{"formula": "orthorhombic Ca2Si", "sg": "Pnma", "xc": "r²SCAN", "magnetic moment [μB/atom]": 0.00}
{"formula": "La-Ag-Al compound LaAgAl2", "sg": "Cmcm", "case": "(100) surface", "xc": "r²SCAN", "E_vac − EF [eV]": 3.37}